Calculated properties

a-InGaZnO (In:Ga:Zn = 1:3:2), O atom (bonded to 1 In, 1 Ga and 2 Zn; 3.89 Å from the defect) at interstitial H (charge +1; as a hydroxyl; nearest metals Zn at 2.5 Å, Zn at 2.5 Å, In at 2.6 Å, In at 2.7 Å and In at 2.8 Å)
functional: HSE06 on r2SCAN geometries
remark: such values missed their lab check; a learned potential made the glass
¹⁷O quadrupole coupling C_Q (eQV_zz/h): 4.36 MHz

amorphous form of In2O3, O atom (neighbours In at 2.16 Å (which has 5 O), In at 2.19 Å (5 O), In at 2.24 Å (5 O); 2.52 Å from the defect) at an O vacancy with one H 3.3 Å away (charge -1; as H on metal; the missing O was bonded to 3 In; the metals nearest to the vacant site are In at 1.4 Å, In at 1.9 Å, In at 2.3 Å, In at 3.1 Å and In at 3.8 Å)
functional: LAK on r2SCAN geometries
remark: such values missed their lab check; a learned potential made the glass; metals trap two of the electrons, and in HSE06 such forms are almost never as stable as charge +1
¹⁷O quadrupole coupling C_Q (eQV_zz/h): 4.11 MHz
quadrupolar asymmetry: 0.57